We ran DD-r2SCAN on a fluorine-on-oxygen substitution complexed with an yttrium-on-hafnium substitution in monoclinic HfO₂ in P2₁/c (in its lowest form at each charge) (remark: not checked against measurements) and found that its relaxation volume of the defect with charge +1, electron chemical potential at the VBM is 6.1 Å³ and its defect relaxation volume in charge state +1 at E_F = E_CBM is 7.3 Å³.

When a scandium-on-silicon substitution complexed with a missing carbon atom in 4H-SiC in P6₃mc (in its lowest form at each charge) is calculated with DFT (r2SCAN) (remark: not checked against measurements), the relaxation volume of the defect with charge +1, electron chemical potential at the VBM is 5.1 Å³, the defect relaxation volume in charge state +1 at E_F = E_CBM is 5.5 Å³, the biaxial strain coefficient of the formation energy ((001) plane, tensile strain positive) in charge state +1, Fermi energy at the valence-band maximum is -206 meV/%, the rate of change of the formation energy with uniaxial-stress tensile strain along [100], q = +1, Fermi energy at the valence band edge, lowest value over orientations is -97 meV/% and the strain coefficient of the formation energy (tension positive) for uniaxial loading along [100] with free lateral relaxation, most positive over orientations, charge +1, Fermi level at E_V is -53 meV/%.